When orthorhombic RuSi2 (1 1 0) (Cmce) is calculated with DFT-r2SCAN (remark: on (110), C next to Si, H to Ru), the final-state energy for CH4 dissociation onto adjacent sites (r2SCAN) is 0.08 eV.